Calculated properties

Q: What does DFT (PBEsol) give for NaLiAl$_2$Se$_4$ (C222$_1$)?
A: The K$_0$ is 27 GPa.

Q: What does r2SCAN meta-GGA give for YTaO$_4$ (P$\bar{4}$m2)?
A: The lowest Γ-point phonon frequency excluding acoustic modes (imaginary reported as negative) is -179.1 cm^-1.

Q: What does r2SCAN meta-GGA give for Ca$_2$CuO$_2$Cl$_2$ (I4/mmm)?
A: The density of electronic states g(E) within roughly 0.2 eV on either side of the Fermi level is 0.118 states/eV per atom.

Task: estimate the PW91 result for HgZnSiSe$_4$ (I$\bar{4}$).
Answer: calculated electronic band gap 1.19 eV

Q: What does DFT (PBEsol) give for RuCoNiSi$_6$ (I4mm) (at 1.5 GPa)?
A: The lattice parameter along the a axis is 3.778 Å, the unit cell dimension c is 16.81 Å, the D$_{calc}$ is 5.360 g/cm^3, the ⟨d$_{NN}$⟩ is 2.320 Å, the shortest Co–X distance (X in the first shell) is 2.287 Å and the first-shell Co bond distance (max.) is 2.315 Å.

Q: What does MACE-MPA-0 (machine-learned potential) give for Mn$_4$S$_2$TeSe (P$\bar{6}$m2) (remark: not the ground state)?
A: The K$_0$ is 37 GPa.

Q: What does DFT-LDA give for a sheet of Bi$_3$GaSe$_3$Te$_3$?
A: The IP is 5.71 eV.

Task: estimate the DFT (PBE) result for Pb$_2$SnO$_4$ (P4$_2$/mbc).
Answer: electron band mass 0.32 m₀